## indium gallium oxide (amorphous, 1 In per 2 Ga), O atom (bonded to 3 Ga; to 1 In and 3 Ga without the defect; 2.49 Å from the defect) at an O vacancy (charge +2; the missing O was bonded to 1 In and 2 Ga; nearest metals Ga at 2.0 Å, Ga at 2.3 Å, In at 2.5 Å, Ga at 2.9 Å and Ga at 3.1 Å)
r²SCAN results
remark: not checked against measurements; a learned potential made the glass; without the cell's charged background, about 0.2 eV higher per unit of positive charge; with the core hole its sign may differ
initial-state O 1s binding-energy shift (relative to its element's mean in the defect-free film): 1.04 eV
initial-state O 1s binding-energy shift (relative to the same atom without the defect): 0.39 eV

## indium gallium oxide (amorphous, 1 In per 1 Ga), O atom (bonded to 1 In and 2 Ga; to 3 Ga without the defect; 1.51 Å from the defect) at an O vacancy (charge +2; the missing O was bonded to 1 In and 2 Ga; nearest metals Ga at 1.8 Å, In at 1.9 Å, Ga at 2.9 Å, Ga at 3.2 Å and In at 3.7 Å)
r²SCAN results
remark: not checked against measurements; a learned potential made the glass; without the cell's charged background, about 0.2 eV higher per unit of positive charge; with the core hole its sign may differ
initial-state O 1s binding-energy shift (relative to its element's mean in the defect-free film): -0.17 eV
initial-state O 1s binding-energy shift (relative to the same atom without the defect): -0.13 eV

## amorphous phase of InGaZnO4 (3 K/ps quench), O atom (bonded to 3 In and 1 Zn; 2.84 Å from the defect) at an O vacancy (charge +2; the missing O was bonded to 2 In and 2 Zn; nearest metals Zn at 2.1 Å, In at 2.2 Å, In at 2.3 Å, Zn at 2.5 Å and Ga at 2.7 Å)
r²SCAN results
remark: not checked against measurements; a learned potential made the glass; includes a lasting rearrangement of the glass; without the cell's charged background, about 0.2 eV higher per unit of positive charge; with the core hole its sign may differ
initial-state O 1s binding-energy shift (relative to its element's mean in the defect-free film): 0.02 eV
initial-state O 1s binding-energy shift (relative to the same atom without the defect): -0.21 eV

## amorphous oxide with a metal composition of In:Ga:Zn = 1:4:1, O atom (bonded to 1 In, 1 Ga and 1 Zn; 2.52 Å from the defect) at an O vacancy (charge +2; the missing O was bonded to 2 In and 1 Ga; nearest metals In at 2.3 Å, Ga at 2.7 Å, In at 2.8 Å, Ga at 3.1 Å and Ga at 3.3 Å)
r²SCAN results
remark: not checked against measurements; a learned potential made the glass; without the cell's charged background, about 0.2 eV higher per unit of positive charge; with the core hole its sign may differ
initial-state O 1s binding-energy shift (relative to its element's mean in the defect-free film): -0.29 eV
initial-state O 1s binding-energy shift (relative to the same atom without the defect): 0.14 eV

## amorphous Ga-Zn oxide (Ga:Zn = 2:1), O atom (bonded to 2 Ga and 1 Zn; 3.22 Å from the defect) at an O vacancy holding one H (charge +1; as H on metal; the missing O was bonded to 2 Ga and 1 Zn; nearest metals Ga at 1.8 Å, Zn at 2.1 Å, Ga at 2.7 Å, Ga at 3.6 Å and Ga at 3.6 Å)
r²SCAN results
remark: not checked against measurements; a learned potential made the glass; without the cell's charged background, about 0.2 eV higher per unit of positive charge; with the core hole its sign may differ
initial-state O 1s binding-energy shift (relative to its element's mean in the defect-free film): 0.56 eV
initial-state O 1s binding-energy shift (relative to the same atom without the defect): 0.28 eV